crystal & symmetry & system & functional & remark & formation energy E$_{f}$ [eV] \\
\hline
Ni7Al & Fm-3m & neutral B interstitial, 32-atom cell, Al-rich & DFT-PBEsol & doubtful: the cell's symmetry or starting geometry may have kept it from a lower structure & 0.6 \\